According to transition-state theory on r2SCAN+rVV10, a full inhibitor layer of aniline (bound by aniline → aniline*) on bare Pt(111) surface (A = 1.67 nm², θ = 1.8 molecules nm⁻²) (remark: this method missed its lab check on layers' densities and losses) has a lg(k_des/s⁻¹), molecular desorption, T = 150 °C of -2.7, a lg(k_des/s⁻¹), molecular desorption, T = 250 °C of 1.6, a lg(k_des/s⁻¹), molecular desorption, T = 350 °C of 4.5 and a lg(k_des/s⁻¹), molecular desorption, T = 450 °C of 6.6.

At the transition-state theory on optB88-vdW//r2SCAN+rVV10 level, bis(ethylcyclopentadienyl)ruthenium adsorbed on a full inhibitor layer of ethanol (bound by EtOH → C2H5O* + ½ H2; 6.7 per nm²) on clean TiN (100) facet (supercell area of 1.78 nm²) (remark: not checked against measurements; with estimated vibrations) shows a lg(k_des/s⁻¹), molecular desorption, T = 150 °C of 9.8, a lg(k_des/s⁻¹), molecular desorption, T = 250 °C of 11.4 and a lg(k_des/s⁻¹), molecular desorption, T = 350 °C of 12.5.

At the transition-state theory on optB88-vdW//r2SCAN+rVV10 level, MoO2Cl2 adsorbed on a full inhibitor layer of (diethylamino)trimethylsilane (bound by SiMe3(NEt2) + H* → SiC3H9* + C4H11N; 2.8 per nm²), less one molecule per cell, on amorphous SiO2 with 4.1 OH per nm² (1.45 nm² cell) (remark: not checked against measurements; one patch of a glass that a learned potential made; the slab has a lower form; with estimated vibrations) shows a lg(k_des/s⁻¹), molecular desorption, T = 250 °C of 11.4 and a lg(k_des/s⁻¹), molecular desorption, T = 400 °C of 12.8.

According to transition-state theory on rev-vdW-DF2//r2SCAN+rVV10, MoO2Cl2 adsorbed on a full inhibitor layer of acetylacetone (enol) (bound by Hacac → C5H7O2* + ½ H2; 2.7 per nm²) on bare W(110) surface (supercell area of 1.48 nm²) (remark: not checked against measurements; it binds more strongly between the inhibitors; with estimated vibrations) has a lg(k_des/s⁻¹), molecular desorption, T = 250 °C of 12.8.

At the transition-state theory on optB88-vdW//r2SCAN+rVV10 level, bis(cyclopentadienyl)dihydridomolybdenum adsorbed on a full inhibitor layer of butanethiol (bound by BuSH → C4H9S* + ½ H2; 5.9 per nm²) on bare Mo(110) surface (supercell area of 1.54 nm²) (remark: not checked against measurements; with estimated vibrations) shows a lg(k_des/s⁻¹), molecular desorption, T = 150 °C of 12.1 and a lg(k_des/s⁻¹), molecular desorption, T = 250 °C of 13.0.

At the transition-state theory on HSE06-D3(BJ)//r2SCAN+rVV10 level, tricarbonyl(trimethylenemethane)ruthenium adsorbed on a full inhibitor layer of trichloro(propyl)silane (bound by Si(nPr)Cl3 + H* → SiC3H7Cl2* + HCl; 2.6 per nm²), less one molecule per cell, on NH2/NH-terminated amorphous Si3N4 (4.3 NH2/nm², 4.3 NH/nm²) (supercell area of 1.16 nm²) (remark: not checked against measurements; one patch of a glass that a learned potential made; the slab has a lower form; with estimated vibrations) shows a lg(k_des/s⁻¹), molecular desorption, T = 150 °C of 12.5.

According to transition-state theory on HSE06-D3(BJ)//r2SCAN+rVV10, trichloro(cyclopentadienyl)hafnium adsorbed on a full inhibitor layer of bis(dimethylamino)dimethylsilane (bound by SiMe2(NMe2)2 + H* → SiC4H12N* + C2H7N; 1.7 per nm²) on a-HfO2 with an OH site density of 6.7 sites/nm² (supercell area of 1.19 nm²) (remark: not checked against measurements; one patch of a glass that a learned potential made; with estimated vibrations) has a lg(k_des/s⁻¹), molecular desorption, T = 150 °C of 10.2, a lg(k_des/s⁻¹), molecular desorption, T = 250 °C of 11.7 and a lg(k_des/s⁻¹), molecular desorption, T = 350 °C of 12.6.

According to transition-state theory on rev-vdW-DF2//r2SCAN+rVV10, tetrakis(tert-butoxo)hafnium adsorbed on bare Cu(111) surface (supercell area of 1.48 nm²) (remark: this method missed its lab check on desorption) has a lg(k_des/s⁻¹), molecular desorption, T = 150 °C of 11.7.

At the transition-state theory on optB88-vdW//r2SCAN+rVV10 level, HfI4 adsorbed on a full inhibitor layer of butylphosphonic acid (bound by BuPO3H2 → PC4H10O3* + ½ H2; 5.7 per nm²), less one molecule per cell, on bare Ru(0001) surface (supercell area of 1.57 nm²) (remark: not checked against measurements; the reference layer relaxed to a lower form; with estimated vibrations) shows a lg(k_des/s⁻¹), molecular desorption, T = 150 °C of 11.2 and a lg(k_des/s⁻¹), molecular desorption, T = 250 °C of 12.4.

At the transition-state theory on HSE06-D3(BJ)//r2SCAN+rVV10 level, HfCl4 adsorbed on a full inhibitor layer of bis(dimethylamino)dimethylsilane (bound by SiMe2(NMe2)2 + H* → SiC4H12N* + C2H7N; 3.1 per nm²) on amorphous Ta2O5 with 4.7 OH per nm² (1.27 nm² cell) (remark: not checked against measurements; one patch of a glass that a learned potential made; the slab has a lower form; with estimated vibrations) shows a lg(k_des/s⁻¹), molecular desorption, T = 150 °C of 11.5 and a lg(k_des/s⁻¹), molecular desorption, T = 250 °C of 12.5.

According to transition-state theory on ωB97M-V//r2SCAN+rVV10, Mo(CO)6 adsorbed on a full inhibitor layer of pivalic acid (bound by tBuCOOH + OH* → C5H9O2* + H2O; 3.6 per nm²) on a-Al2O3 with an OH site density of 7.2 sites/nm² (supercell area of 1.11 nm²) (remark: not checked against measurements; one patch of a glass that a learned potential made; the slab has a lower form; with estimated vibrations) has a lg(k_des/s⁻¹), molecular desorption, T = 150 °C of 12.9.

According to transition-state theory on rev-vdW-DF2//r2SCAN+rVV10, (dimethylamino)trimethylsilane adsorbed on H–Si(110) (every top-layer Si singly H-terminated) (supercell area of 1.25 nm²) (remark: not checked against measurements) has a lg(k_des/s⁻¹), molecular desorption, T = 150 °C of 12.8.